Computed values

r²SCAN+rVV10 predicts that BiHgO2Br in P21/m has an atomic volume of 20.4 Å3/atom.
DFT (r2SCAN) gives Er2Co7B3 in P6/mmm an atomic volume of 11.3 Å3/atom.